DFT results

According to DFT-PBE, MgZnSiO4 [C2/m] (-1% uniaxial deformation along [010]) has a calculated electronic band gap of 3.14 eV.